Computed values

When Tl2BiBr5 (space group Pnma) is calculated with r2SCAN+rVV10, the energy of formation is -0.93 eV per atom.
We ran rev-vdW-DF2 on ZrBr2 (space group R3m) and found that its energy of formation is -1.36 eV per atom. Experimentally, ZrBr2 (phase not stated) has a formation enthalpy of -96.7 kcal/mol (298 K).
When La4Ac2B2N7 (space group C2/m) is calculated with DFT (LDA), the energy of formation is -1.51 eV per atom.
We ran DFT (LDA) on Lu2RhIr (space group Fm-3m) and found that its energy of formation is -0.95 eV per atom.